{"formula": "rutile GeO2", "sg": "P42/mnm", "case": "Si on O's site", "xc": "DD-RSH-CAM", "distance from the Si atom to its nearest neighbour, O (charge +6) [Å]": 1.67, "displacement of the Si atom from the lattice site (charge +6) [Å]": 1.56}